DFT results

When the neutral Li self-interstitial (Liᵢ) in CrLi₂O₄ [Cmcm, #63] (pure-element reservoirs, 28-atom supercell) is calculated with r2SCAN+rVV10 (remark: doubtful: it includes the strain energy of another functional's geometry), the formation energy is -1.57 eV.